{"formula": "reaction of H2O2 with Sc(OH)F(H2O)–OSc(OH)2(H2O) (model compound for Sc2O3) in water that cleaves the Sc–O linkage but not the reagent's O–O bond", "case": "with 3 extra explicit water molecules and 1 M etchant, route where the new group first attaches to the metal", "xc": "ωB97M-V/SMD//B3LYP-D4", "remark": "this method missed its lab check; includes the metal's uptake of water; the metal may hold too few waters; forms with a further bridge, which can be much lower, were left out", "ΔGRC relative to isolated reactants (T = 25 °C) [kJ mol⁻¹]": -76.3, "ΔG of TS1 for Sc-O bond formation at 25 °C with respect to the separate reactants [kJ mol⁻¹]": -55.7, "free-energy difference at 25 °C (first intermediate, with the bond intact and a non-water entering group attached to the metal, minus separated reactants) [kJ mol⁻¹]": -86.7, "second-intermediate free energy referenced to the free reactants (bond not yet broken, entering group other than water bonded to the metal, 25 °C) [kJ mol⁻¹]": -89.7, "Gibbs free energy of TS3 (Sc-O bond cleavage) relative to the separated reactants at 25 °C [kJ mol⁻¹]": -46.1, "Gibbs free energy change from the separated reactants to the product complex at 25 °C [kJ mol⁻¹]": -70.2}
{"formula": "cleavage of the Ge–Si bond by HF in water for the Ge(SiH3)(OH)2-SiH3 cluster model of SiGe", "case": "2 additional explicit water molecules, 1 M etchant, direct pathway without adduct formation", "xc": "PBE0-D3(BJ)/SMD//B3LYP-D4", "remark": "this method missed its lab check", "ΔGRC relative to isolated reactants (T = 25 °C) [kJ mol⁻¹]": 16.4, "Gibbs energy of the first transition state relative to the separated reactants (Ge-F forms, Ge-Si breaks and 2 H transfers, 25 °C) [kJ/mol]": 157.2, "ΔG(INT) relative to isolated reactants (bond cleaved, new group on central atom, T = 25 °C) [kJ mol⁻¹]": 142.2, "G(TS2, 2 H transfers) − G(separated reactants) at 25 °C [kJ mol⁻¹]": 141.3, "Gibbs free energy change from the separated reactants to the product complex at 25 °C [kJ mol⁻¹]": -5.3}
{"formula": "rupture of the Si–N bond of Si(NH2)(OH)2-N(SiH3)2 (a molecular model of silicon nitride) by the HF2⁻ anion together with the NH4⁺ cation in water", "case": "3 extra explicit H2O, [preassociated etchant] = 1 M, associative mechanism", "xc": "PBE0-D3(BJ)/SMD//B3LYP-D4", "remark": "this method missed its lab check", "ΔGRC relative to isolated reactants (T = 25 °C) [kJ mol⁻¹]": -4.9, "ΔG of TS1 for Si-F bond formation at 25 °C with respect to the separate reactants [kJ mol⁻¹]": 24.9, "free-energy difference at 25 °C (first intermediate, an adduct, minus separated reactants) [kJ mol⁻¹]": -18.2, "free energy of the second transition state (formation of the Si–F bond) relative to the isolated reactants at 25 °C [kJ mol⁻¹]": 22.9, "free energy of intermediate 2 (an adduct) with respect to the isolated reactants at 25 °C [kJ mol⁻¹]": -13.1, "ΔG(separated reactants → H-transfer TS3) at 25 °C [kJ mol⁻¹]": 5.2}
{"formula": "the aqueous oxidation of the Si-H bond of SiF3-H by H2SO5", "case": "3 further explicit waters, etchant at 1 mol/L, its parts already together, multistep oxidation", "xc": "PBE0-D3(BJ)/SMD//B3LYP-D4", "remark": "this method missed its lab check", "ΔGRC relative to isolated reactants (T = 25 °C) [kJ mol⁻¹]": 30.5, "ΔG at 25 °C from the separated reactants to the first transition state (Si–O bond formation with hydrogen transfer) [kJ mol⁻¹]": 53.7, "G(adduct intermediate) − G(separated reactants) at 25 °C [kJ mol⁻¹]": 45.2, "free energy of the second transition state (H–O bond forming, Si–H and O–O bonds breaking, hydrogen transfer) with respect to the isolated reactants at 25 °C [kJ mol⁻¹]": 83.3, "Gibbs free energy change from the separated reactants to the product complex at 25 °C [kJ mol⁻¹]": -431.8}
{"formula": "aqueous oxidation of an edge SiF2-Si linkage in an H-terminated 10-atom Si cluster that represents the (100) surface, by H2O2 in the presence of NH3", "case": "stepwise oxidation mechanism, with 3 additional explicit waters, etchant as a preformed complex at 1 M", "xc": "ωB97M-V/C-PCM//B3LYP-D4", "remark": "this method missed its lab check", "ΔGRC relative to isolated reactants (T = 25 °C) [kJ mol⁻¹]": 30.7, "relative Gibbs free energy of TS1 (Si-O bond forming and 2 H transfers, 25 °C, separated reactants set to zero) [kJ mol⁻¹]": 37.3, "G(adduct intermediate) − G(separated reactants) at 25 °C [kJ mol⁻¹]": -3.2, "ΔG(isolated reactants → TS2) at 25 °C (Si-O forms while Si-Si and O-O break in TS2) [kJ mol⁻¹]": 11.6, "Gibbs free energy change from the separated reactants to the product complex at 25 °C [kJ mol⁻¹]": -531.3}
{"formula": "the aqueous oxidation of the Si-Si bond of SiH(OSiH3)(SiH3)-SiH3 (a cluster model of silicon's native oxide) by H2SO5", "case": "3 further explicit waters, etchant at 1 mol/L, its parts already together, multistep oxidation", "xc": "ωB97M-V/SMD//B3LYP-D4", "remark": "this method missed its lab check", "ΔGRC relative to isolated reactants (T = 25 °C) [kJ mol⁻¹]": 30.0, "ΔG at 25 °C from the separated reactants to the first transition state (Si–O bond formation with hydrogen transfer) [kJ mol⁻¹]": 104.5, "G(adduct intermediate) − G(separated reactants) at 25 °C [kJ mol⁻¹]": 88.0, "G_rel of TS2 (Si–O formation + Si–Si scission + O–O scission + H transfer, 25 °C, zero at isolated reactants) [kJ mol⁻¹]": 108.9, "Gibbs free energy change from the separated reactants to the product complex at 25 °C [kJ mol⁻¹]": -505.6}
{"formula": "the aqueous cleavage of the Si-N bond of Si(OH)3-N(CH3)SiH3 (a cluster model of SiCN) by OH⁻", "case": "3 further explicit waters, etchant at 1 mol/L, associative path", "xc": "ωB97M-V/C-PCM//B3LYP-D4", "remark": "this method missed its lab check", "ΔGRC relative to isolated reactants (T = 25 °C) [kJ mol⁻¹]": -18.9, "ΔG of TS1 for Si-O bond formation at 25 °C with respect to the separate reactants [kJ mol⁻¹]": 41.8, "free-energy difference at 25 °C (first intermediate, an adduct, minus separated reactants) [kJ mol⁻¹]": 14.6, "G_rel of the 2nd TS (H transfer, 25 °C, reference: reactants at infinite separation) [kJ mol⁻¹]": 40.5, "free energy of intermediate 2 (an adduct) with respect to the isolated reactants at 25 °C [kJ mol⁻¹]": 22.1, "Gibbs free energy of TS3 (Si-N bond cleavage) relative to the separated reactants at 25 °C [kJ mol⁻¹]": 27.1}
{"formula": "the aqueous cleavage of the Si-H bond of Si(SiH3)3-H (a cluster model of silicon) by OH⁻", "case": "2 further explicit waters, etchant at 1 mol/L, associative path", "xc": "ωB97M-V/C-PCM//B3LYP-D4", "remark": "this method missed its lab check", "ΔGRC relative to isolated reactants (T = 25 °C) [kJ mol⁻¹]": 37.3, "ΔG of TS1 for Si-O bond formation at 25 °C with respect to the separate reactants [kJ mol⁻¹]": 29.7, "free-energy difference at 25 °C (first intermediate, an adduct, minus separated reactants) [kJ mol⁻¹]": 8.1, "Gibbs energy of the Si–H cleavage transition state (TS2) at 25 °C measured from the reactants at infinite separation [kJ mol⁻¹]": 56.6, "Gibbs energy of the 2nd intermediate with respect to the infinitely separated reactants at 25 °C (bond ruptured, new group attached to the centre) [kJ mol⁻¹]": 45.8, "Gibbs free energy change from the separated reactants to the product complex at 25 °C [kJ mol⁻¹]": -56.9}
{"formula": "aq. H2O2 oxidation of Si(OH)2F-GeH3 (Si-Ge bond, SiGe cluster model)", "case": "reactants plus 3 explicit H2O, etchant conc. 1 M, multistep oxidative route", "xc": "PBE0-D3(BJ)/SMD//B3LYP-D4", "remark": "this method missed its lab check", "ΔGRC relative to isolated reactants (T = 25 °C) [kJ mol⁻¹]": 13.0, "G(adduct intermediate) − G(separated reactants) at 25 °C [kJ mol⁻¹]": 53.2, "free energy of the second transition state (formation of the Ge-O bond, cleavage of the Si-Ge and O-O bonds and hydrogen transfer) with respect to the isolated reactants at 25 °C [kJ mol⁻¹]": 68.8, "Gibbs free energy change from the separated reactants to the product complex at 25 °C [kJ mol⁻¹]": -444.4}
{"formula": "aqueous Si(GeH3)3-GeH3 + NH2O⁻ reaction (Si–Ge cleavage, SiGe cluster model)", "case": "3 additional explicit water molecules, 1 M etchant, associative mechanism", "xc": "LC-ωPBE-D3(BJ)/SMD//B3LYP-D4", "remark": "this method missed its lab check", "ΔGRC relative to isolated reactants (T = 25 °C) [kJ mol⁻¹]": 24.8, "ΔG of TS1 for Si-O bond formation at 25 °C with respect to the separate reactants [kJ mol⁻¹]": 42.6, "free-energy difference at 25 °C (first intermediate, an adduct, minus separated reactants) [kJ mol⁻¹]": 18.4, "Gibbs energy of the 2nd intermediate with respect to the infinitely separated reactants at 25 °C (bond ruptured, new group attached to the centre) [kJ mol⁻¹]": 56.2, "ΔG(separated reactants → H-transfer TS3) at 25 °C [kJ mol⁻¹]": 88.1, "Gibbs free energy change from the separated reactants to the product complex at 25 °C [kJ mol⁻¹]": -14.8}
{"formula": "the aqueous cleavage of the Ge-Si bond of GeH(SiH3)(OH)-SiH3 (a cluster model of SiGe) by HF with H3O⁺", "case": "3 further explicit waters, etchant at 1 mol/L, its parts already together, direct path with no adduct", "xc": "ωB97M-V/C-PCM//B3LYP-D4", "remark": "this method missed its lab check", "ΔGRC relative to isolated reactants (T = 25 °C) [kJ mol⁻¹]": 18.0, "transition-state free energy at 25 °C for germanium–fluorine bond formation, germanium–silicon bond cleavage and 3 hydrogen transfers, referenced to infinitely separated reactants [kJ mol⁻¹]": 168.3, "Gibbs free energy change from the separated reactants to the product complex at 25 °C [kJ mol⁻¹]": -12.2}
{"formula": "the aqueous cleavage of the Sn-O bond of Sn(CH3)2(OH)-OSn(OH)2CH3 (a cluster model of a tin-oxo resist) by HF with H3O⁺", "case": "3 further explicit waters, etchant at 1 mol/L, its parts already together, a path on which the metal first binds the new group", "xc": "ωB97M-V/SMD//B3LYP-D4", "remark": "this method missed its lab check; includes the metal's uptake of water; the metal may hold too few waters; forms with a further bridge, which can be much lower, were left out", "ΔGRC relative to isolated reactants (T = 25 °C) [kJ mol⁻¹]": -62.6, "ΔG at 25 °C from the separated reactants to the first transition state (Sn–F bond formation with hydrogen transfer) [kJ mol⁻¹]": -49.2, "Gibbs free energy change from the separated reactants to the bond-intact intermediate bearing a new non-water ligand on the metal center at 25 °C [kJ mol⁻¹]": -80.8, "ΔG of TS2 relative to the separated reactants (Sn–O formation and Sn–O cleavage, 25 °C) [kJ mol⁻¹]": -49.1, "Gibbs free energy change from the separated reactants to the product complex at 25 °C [kJ mol⁻¹]": -69.5}
{"formula": "reaction in which HO2⁻ in water oxidizes the silicon–silicon bond of the Si model cluster Si(OH)3-SiH2F", "case": "reactants plus 3 explicit H2O, etchant conc. 1 M, multistep oxidative route", "xc": "DLPNO-CCSD(T)/CBS//B3LYP-D4 plus ωB97M-V/SMD solvation", "remark": "this method missed its lab check", "ΔGRC relative to isolated reactants (T = 25 °C) [kJ mol⁻¹]": -11.0, "ΔG at 25 °C from the separated reactants to the first transition state (Si–O bond formation with hydrogen transfer) [kJ mol⁻¹]": -0.2, "intermediate Gibbs free energy w.r.t. reactants at infinite separation (unbroken bond, 25 °C) [kJ mol⁻¹]": -34.7, "G_rel of TS2 (Si–O formation, Si–Si and O–O scission, 3 × H transfer, 25 °C, zero at isolated reactants) [kJ mol⁻¹]": -12.0, "Gibbs free energy change from the separated reactants to the product complex at 25 °C [kJ mol⁻¹]": -617.9}
{"formula": "aqueous-phase Si–O bond rupture by H2PO4⁻ in a strained SiO2 model (Si(OH)2-O unit of the Si(OH)2O(SiH2O)2 ring)", "case": "3 additional explicit water molecules, 1 M etchant, associative mechanism", "xc": "LC-ωPBE-D3(BJ)/SMD//B3LYP-D4", "remark": "this method missed its lab check", "ΔGRC relative to isolated reactants (T = 25 °C) [kJ mol⁻¹]": 9.2, "ΔG of TS1 for Si-O bond formation at 25 °C with respect to the separate reactants [kJ mol⁻¹]": 38.2, "G(adduct intermediate) − G(separated reactants) at 25 °C [kJ mol⁻¹]": 28.6, "Gibbs energy of the Si–O cleavage/H-transfer transition state TS2 at 25 °C relative to the reactants at infinite separation [kJ mol⁻¹]": 56.7, "Gibbs free energy change from the separated reactants to the product complex at 25 °C [kJ mol⁻¹]": -6.0}
{"formula": "oxidative attack of aqueous HO2⁻ on the Si–Ge bond of the SiH2(GeH3)–GeH3 cluster model of SiGe", "case": "multistep oxidation, 1 extra explicit water, 1 M etchant", "xc": "r2SCAN-D4/SMD//B3LYP-D4", "remark": "this method missed its lab check; with so few waters the separated reactants lie too high, so the etchant seems too reactive", "ΔGRC relative to isolated reactants (T = 25 °C) [kJ mol⁻¹]": 28.6, "ΔG of TS1 for Si-O bond formation at 25 °C with respect to the separate reactants [kJ mol⁻¹]": 30.4, "G(adduct intermediate) − G(separated reactants) at 25 °C [kJ mol⁻¹]": -2.9, "TS2 free energy at 25 °C referenced to infinitely separated reactants (Ge-O bond making, Si-Ge and O-O bond breaking) [kJ mol⁻¹]": 0.5, "Gibbs free energy change from the separated reactants to the product complex at 25 °C [kJ mol⁻¹]": -415.6}
{"formula": "aqueous OH⁻ etching of the Si-O bond of Si(OH)3-OH", "case": "4 additional explicit water molecules, 1 M etchant, associative mechanism", "xc": "PBE0-D3(BJ)/SMD//B3LYP-D4", "remark": "this method missed its lab check", "ΔGRC relative to isolated reactants (T = 25 °C) [kJ mol⁻¹]": -11.9, "ΔG of TS1 for Si-O bond formation at 25 °C with respect to the separate reactants [kJ mol⁻¹]": 42.2, "G(adduct intermediate) − G(separated reactants) at 25 °C [kJ mol⁻¹]": 16.2, "Gibbs energy of the Si–O cleavage transition state (TS2) at 25 °C measured from the reactants at infinite separation [kJ mol⁻¹]": 40.1, "Gibbs free energy change from the separated reactants to the product complex at 25 °C [kJ mol⁻¹]": -12.4}